Computed values

According to optPBE-vdW, substitutional Ta on the Zr site in Au6MgZr in C2/m (1 in 4) has a density of states within about 0.4 eV of the Fermi level of 0.385 states/eV per atom.
At the PBEsol level, AuCuInY in F-43m (remark: without LO-TO splitting) shows a top optical phonon of 170 cm⁻¹.
At the r²SCAN level, CsH2O2P (010) in Pnma (9.9 Å film) shows a surface energy of 0.13 J/m².
According to PBEsol, a neutral vacancy on the In sublattice (site 2 of 4) in As3In4N in P21 (32-atom cell, from the pure elements) has a defect formation energy of 1.79 eV.
According to TM, substitutional Cl on the B site (site 1 of 5) in B7Mg in C2/m (1 in 56) (remark: doubtful: it includes the strain energy of another functional's geometry) has a substitution energy of 7.29 eV.
According to PBEsol, B3V in C2/m has an elastic Debye temperature of 1230 K.
According to AM05, GeO8Sn2Zn2 in C2/m (remark: doubtful: it includes the strain energy of another functional's geometry) has an energy of formation of -1.44 eV per atom.
At the r2SCAN+rVV10 level, a neutral vacancy on the Pb sublattice in Cd2PbSTe2 in P3m1 (24-atom cell, from the pure elements) (remark: doubtful: it relaxed to a cell whose proportions differ from the given one's by over 8%) shows a defect formation energy of 2.49 eV.
At the r2SCAN-L level, Ni2Se3Sn (0001) in P-3m1 (10.1 Å film) (remark: doubtful: it includes the strain energy of another functional's geometry) shows a surface energy of 0.22 J/m².
At the GFN1-xTB (tight binding) level, substitutional Te on the Se site (site 3 of 4) in Mo3S4Se4Ta in P1 (1 in 8) shows a density of states within about 0.4 eV of the Fermi level of 0.325 states/eV per atom.
At the SG4 level, AlHgSr2Zn2 in P-6m2 shows a volume of 25.6 Å³ per atom.
At the PBEsol level, Al2Au8Mg (001) in C2/m (12.4 Å film) shows a theoretical band gap of 0.00 eV.